Calculated properties

Crystal	Space group	Method	Result
Ba₁₂TiO₂₀	I4/mmm, tetragonal	HSE06	calculated E_g^dir 3.20 eV; calculated E_gap with SO coupling 2.84 eV
Na₄Sb₂O₅	P1, triclinic	HSE06	calculated E_g^dir 3.63 eV